We ran harmonic transition-state theory on r2SCAN+rVV10//rev-vdW-DF2 on the reaction Ru(acac)(CO)* → Ru(acac)* + CO* on Al/Ru-terminated RuAl(110) (acac: acetylacetonate) (remark: the same calculation in rev-vdW-DF2 missed its lab check on barriers; the slab's lower magnetic state isn't used) and found that its log10 of the forward rate constant in s⁻¹ at 200 °C is 7.1, its log10 of the forward rate constant in s⁻¹ at 300 °C is 8.2, its log10 of the forward rate constant in s⁻¹ at 400 °C is 9.1 and its log10 of the reverse rate constant in s⁻¹ at 300 °C, per site at unit coverages is 7.3.